Simulation summary

formula, case, functional, Mo-I distance (bond that the reaction breaks) [Å], Mo-I Mayer bond order (bond that the reaction breaks), H-H distance (bond that the reaction breaks) [Å], H-H Mayer bond order (bond that the reaction breaks), Mo-H distance (bond that the reaction forms) [Å], Mo-H Mayer bond order (bond that the reaction forms)
"product complex (PC) for MoH(O)2I + H2 → MoH2(O)2 + HI (protolysis, gas phase)", singlet state, ωB97X-D3(BJ), 2.81, 0.59, 3.99, 0.00, 1.72, 0.87